compound & space group & case & theory & remark & surface energy [J/m2] & measured \\
\hline
tetragonal RhO₂ (rhodium dioxide) & P4₂/mnm, #136 & (100) face, 4.5 Å thin film & PBE & doubtful: it includes the strain energy of another functional's geometry & 1.36 & - \\
trigonal Li₂HfF₆ (lithium hexafluorohafnate) & P-31m, #162 & (11-20) face, 10.1 Å thin film & PBE & - & 0.84 & - \\
orthorhombic Ta₂O₅ (tantalum pentoxide) & Pmmn, #59 & (010) face, 19.7 Å thin film & MACE-MPA-0 (machine-learned potential) & doubtful & 0.69 & - \\
(010)-oriented orthorhombic SnSiO₄ surface & Cmmm, #65 & 16.3 Å thin film & PBE & - & 1.08 & - \\
(001)-oriented rock-salt tin selenide surface & Fm-3m, #225 & 15.1 Å thin film & PBEsol & doubtful: it includes the strain energy of another functional's geometry & 0.25 & - \\
(100)-oriented orthorhombic Ni₃Sn surface & Pmmn, #59 & 10.5 Å thin film & PBEsol & - & 1.69 & - \\
(010)-oriented orthorhombic TiW surface & Cmmm, #65 & 9.1 Å thin film & optB88-vdW & doubtful: it includes the strain energy of another functional's geometry & 2.56 & - \\
(0001)-oriented rhombohedral BaPb₃ surface & R-3m, #166 & 14.3 Å thin film & PBEsol & - & 0.44 & - \\
(001)-oriented NaCl-type cadmium selenide surface & - & 17.0 Å thin film & PBEsol & - & 0.31 & - \\
hcp Ru & P63/mmc & (0001) surface, 17.2 Å film & WC & doubtful: it includes the strain energy of another functional's geometry & 3.00 & - \\
(11-20)-oriented 3R-LaCuO₂ surface & - & 5.7 Å thin film & PBE & doubtful: it includes the strain energy of another functional's geometry & 0.76 & - \\
(11-20)-oriented rhombohedral ZrTiN₂ surface & R-3m, #166 & 9.3 Å thin film & CHGNet 0.3.0 (machine-learned potential) & - & 1.23 & - \\
HfZrO4 & Pc & (010) surface, 10.5 Å film & PBE & doubtful: it includes the strain energy of another functional's geometry & 1.11 & - \\
(010)-oriented monoclinic InGaAl₂P₄ surface & Cm, #8 & 9.8 Å thin film & PBE & doubtful: it includes the strain energy of another functional's geometry & 0.76 & - \\
(100)-oriented tetragonal In₂GaP₃ surface & I-4m2, #119 & 4.1 Å thin film & PBE+D3(BJ) & doubtful: it includes the strain energy of another functional's geometry & 0.70 & - \\
(100)-oriented tetragonal In₄GaAs₂Bi₃ surface & I-4m2, #119 & 9.2 Å thin film & r2SCAN & - & 0.35 & - \\
(100)-oriented orthorhombic GaAl₄Sb₅ surface & Imm2, #44 & 8.7 Å thin film & PBEsol & - & 0.62 & - \\
(10-10)-oriented NiAs-type IrSn surface & - & 3.5 Å thin film & PET-OMat-S (machine-learned potential) & - & 1.23 & - \\
(110)-oriented tetragonal Fe₃Co₂Al surface & P4/mmm, #123 & 7.9 Å thin film & r2SCAN & doubtful: it includes the strain energy of another functional's geometry & 2.17 & - \\
(11-20)-oriented hexagonal TiTaAlC surface & P6₃mc, #186 & 4.6 Å thin film & PET-MAD-S 1.6 (machine-learned potential) & - & 2.83 & - \\
(001)-oriented scheelite-type NaO₄I surface & - & 5.9 Å thin film & PET-MAD-S 1.6 (machine-learned potential) & - & 0.25 & - \\
(110)-oriented body-centered cubic molybdenum surface & - & 13.2 Å thin film & revPBE & doubtful: it includes the strain energy of another functional's geometry & 2.73 & Mo (bcc, Im-3m): mean surface energy = 2.2 J/m² \\
(100)-oriented orthorhombic Cd₃SeTe₂ surface & Imm2, #44 & 6.8 Å thin film & PBEsol & - & 0.31 & - \\
(110)-oriented face-centered cubic aluminum surface & - & 8.5 Å thin film & PBEsol & - & 1.22 & Al (Fm-3m): mean surface energy = 0.98 J/m² (solid-vapor surface) \\
(0001)-oriented C40 tantalum disilicide surface & - & 6.6 Å thin film & SevenNet-0 (machine-learned potential) & - & 1.65 & - \\
PdNiGeSi & Pmn21 & (010) surface, 10.9 Å film & r2SCAN & - & 1.50 & - \\
(11-20)-oriented rhombohedral B₂NP surface & R3m, #160 & 8.7 Å thin film & SevenNet-0 (machine-learned potential) & - & 0.12 & - \\
(10-10)-oriented hexagonal GaSn surface & P6₃/mmc, #194 & 3.8 Å thin film & PET-OMat-S (machine-learned potential) & - & 0.49 & - \\
Heusler TiCo2Sn & Fm-3m & (110) surface, 4.2 Å film & MACE-MPA-0 (machine-learned potential) & - & 1.43 & - \\
(11-20)-oriented trigonal Al₂PSb surface & P3m1, #156 & 8.2 Å thin film & MACE-MPA-0+D3(BJ) (machine-learned potential) & - & 0.67 & - \\
CoNiGeSi & Pmm2 & (110) surface, 6.7 Å film & PBE & doubtful: it includes the strain energy of another functional's geometry & 0.99 & - \\
(11-20)-oriented rhombohedral Si₅CGe₄ surface & R3m, #160 & 5.6 Å thin film & PBEsol & - & 0.83 & - \\